First-principles data

At the r²SCAN+rVV10 level, substitutional Pb on the Ga site (Pb$_{Ga}$) (next to 8 Ga and 4 Mn) in Ga$_3$Mn$_2$ (P4/m) (substitution level 1/18) shows a substitutional energy of 2.02 eV.

According to DFT-PBEsol, substitutional Si on the N site (Si$_{N}$) (next to 1 Al, 4 Sc and 1 Y) in AlSc$_2$YN$_4$ (Cmmm) (substitution level 1/16) has a substitutional energy of 6.47 eV.

According to DFT-PBEsol, substitutional Sr on the Ca site (Sr$_{Ca}$) in Al$_9$LaCa$_2$ (R$\bar{3}$m) (substitution level 1/8) has a substitutional energy of 0.23 eV.

According to hybrid DFT (HSE06), substitutional Ir on the Ti site (Ir$_{Ti}$) in cubic titanium disulfide (substitution level 1/16) (remark: doubtful: it includes the strain energy of another functional's geometry) has a substitutional energy of 3.61 eV.

At the rVV10 level, substitutional As on the Te site (As$_{Te}$) in NbTeBr$_3$ (P2/c) (substitution level 1/8) shows a substitutional energy of 0.59 eV.

According to SOGGA, substitutional As on the O site (As$_{O}$) (next to 1 Co) in CoTiSr$_4$O$_8$ (Cmmm) (substitution level 1/16) (remark: doubtful: it includes the strain energy of another functional's geometry) has a substitutional energy of 5.95 eV.

According to vdW-DF3-opt2, substitutional Te on the P site (Te$_{P}$) in MoPAs (C2/m) (substitution level 1/12) (remark: doubtful: it includes the strain energy of another functional's geometry) has a substitutional energy of 1.84 eV.

According to MACE-MPA-0 (machine-learned potential), substitutional Nb on the Al site (Nb$_{Al}$) in aluminum antimonide (AlSb) (substitution level 1/16) has a substitutional energy of 2.22 eV.

At the DFT-PBEsol level, substitutional Ge on the As site (Ge$_{As}$) in Cu$_3$Pd$_4$As (I4/mmm) (substitution level 1/4) shows a substitutional energy of -0.70 eV.

According to r²SCAN+D3(BJ), substitutional Br on the Te site (Br$_{Te}$) (site 3 of 3) in Pt$_5$Se$_7$Te$_3$ (P1) (substitution level 1/6) has a substitutional energy of 0.52 eV.

At the DFT (r2SCAN) level, substitutional Cl on the F site (Cl$_{F}$) in WLiF$_6$ (Fm$\bar{3}$m) (substitution level 1/24) (remark: doubtful: it includes the strain energy of another functional's geometry) shows a substitutional energy of 2.35 eV.

At the vdW-DF3-opt2 level, substitutional Sb on the Sn site (Sb$_{Sn}$) (site 1 of 4) in Sn$_2$Si$_3$ (Cm) (substitution level 1/12) (remark: doubtful: it includes the strain energy of another functional's geometry) shows a substitutional energy of 0.65 eV.

According to DFT-PBEsol, substitutional Ni on the Si site (Ni$_{Si}$) (next to 3 Fe) in FeZr$_3$Si$_3$ (C2/m) (substitution level 1/18) has a substitutional energy of 2.06 eV.

According to rVV10, substitutional Au on the Cu site (Au$_{Cu}$) in Cu$_2$LaSb$_2$Se$_2$O$_4$ (I4/mmm) (substitution level 1/8) has a substitutional energy of 0.77 eV.

At the rev-vdW-DF2 level, substitutional Pt on the Ni site (Pt$_{Ni}$) in Zn$_3$Ni$_2$Sr (P6/mmm) (substitution level 1/12) (remark: doubtful: it includes the strain energy of another functional's geometry) shows a substitutional energy of -1.01 eV.

At the N12 level, S substituting for Sb in Th3Sb4 (I-43d) (1 in 16) (remark: doubtful) shows a substitutional energy of -1.01 eV.